Calculated properties

Within ωB97M-V/SMD//B3LYP-D4, the third transition state in the aqueous cleavage of the Si-N bond of Si(NH2)2F-NHSiH3 (a cluster model of silicon nitride) by HF2⁻ with NH4⁺ (3 further explicit waters, etchant at 1 mol/L, its parts already together, associative path; at this point: Si-F forms) is found to have a Wiberg bond index of the Si–N bond to the leaving group of 0.77, a charge of the central Si in Knizia's intrinsic atomic orbital scheme of 1.90 e, an IAO charge on the leaving N of -1.20 e and a Wiberg index of the developing Si···F bond of 0.09.
the first transition state in the aqueous cleavage of the Si-N bond of Si(NHSiH3)2(OH)-NHSiH3 (a cluster model of silicon nitride) by acid hydrolysis with H3O⁺ (3 further explicit waters, etchant at 1 mol/L, associative path; at this point: Si-O forms) was studied in ωB97M-V/SMD//B3LYP-D4, where its Wiberg bond index of the Si–N bond to the leaving group equals 0.51, its charge of the central Si in Knizia's intrinsic atomic orbital scheme equals 1.80 e, its IAO charge on the leaving N equals -0.94 e and its Wiberg index of the developing Si···O bond equals 0.09.
Within ωB97M-V/SMD//B3LYP-D4, the third transition state in the aqueous cleavage of the Si-N bond of SiF3-N(SiH3)2 (a cluster model of silicon nitride) by HF with HCl (3 further explicit waters, etchant at 1 mol/L, its parts already together, associative path; at this point: Si-O forms and H transfer) is found to have a Wiberg bond index of the Si–N bond to the leaving group of 0.47, a charge of the central Si in Knizia's intrinsic atomic orbital scheme of 2.03 e, an IAO charge on the leaving N of -1.11 e and a Wiberg index of the developing Si···O bond of 0.05.
Within ωB97M-V/SMD//B3LYP-D4, the transition state of the first step of aqueous silicon–nitrogen bond cleavage by OH⁻ in the silicon nitride model compound Si(NH2)2(OH)–NHSiH3 (3 further explicit waters, etchant at 1 mol/L, associative path; at this point: Si-O forms) is found to have a Wiberg bond index of the Si–N bond to the leaving group of 0.70, a charge of the central Si in Knizia's intrinsic atomic orbital scheme of 1.75 e, an IAO charge on the leaving N of -1.20 e and a Wiberg index of the developing Si···O bond of 0.19.